First-principles data

Within HSE06-D3(BJ) on r2SCAN+rVV10 geometries, monolayer H-WTe<sub>2</sub> on a monolayer of polar CuInP<sub>2</sub>S<sub>6</sub> (√3×√3 on 1×1 cells, rotated by 30°, the polar layer strained to fit, as the polar layer's dipole switches from away from H-WTe2 to toward it) (remark: not checked against measurements) is found to have a change in the electrostatic potential step (vacuum above minus below) of 1.091 V.
a vertical heterostructure of one PtS<sub>2</sub> monolayer on one polar α-In<sub>2</sub>Se<sub>3</sub>-type Al<sub>2</sub>Te<sub>3</sub> monolayer (2×2 on √3×√3R30° cells, polar layer strained, change on switching the dipole from away from PtS<sub>2</sub> to toward it) was studied in rev-vdW-DF2 (remark: not checked against measurements; rough, as the gap is nearly or fully closed), where its change in the electrostatic potential step (vacuum above minus below) equals 2.371 V, its change in the conduction band offset (PtS2's edge minus the polar layer's) equals -1.240 eV and its change in the mean electrostatic potential at PtS2's atoms relative to the polar layer's equals 1.127 V.
Within rev-vdW-DF2, a vertical heterostructure of one ZrSe<sub>2</sub> monolayer on one polar α-In<sub>2</sub>Se<sub>3</sub>-type Ga<sub>2</sub>Se<sub>3</sub> monolayer (cells: 1×1 on 1×1, strained to fit: polar layer, polar-layer dipole: from away (initial) to toward ZrSe<sub>2</sub> (final)) (remark: not checked against measurements; rough, as the gap is nearly or fully closed) is found to have a change in the electrostatic potential step (vacuum above minus below) of 1.844 V.
a vertical heterostructure of one SnS<sub>2</sub> monolayer on one polar α-In<sub>2</sub>Se<sub>3</sub>-type Ga<sub>2</sub>Se<sub>3</sub> monolayer (cells: 1×1 on 1×1, strained to fit: polar layer, polar-layer dipole: from away (initial) to toward SnS<sub>2</sub> (final)) was studied in optB86b-vdW (remark: not checked against measurements; rough, as the gap is nearly or fully closed), where its change in the electrostatic potential step (vacuum above minus below) equals 1.700 V.